Simulation summary

DFT-PBEsol predicts that the (10-10) surface of HfCoGa in P-62m (17.9 Å film) has a vacuum work function of 4.2 eV.